DFT results

[r2SCAN+SOC] AlGa3N3As (P3m1), +3.6% shear deformation between [1-100] and [11-20] (remark: doubtful): strain energy = 3.657 meV atom⁻¹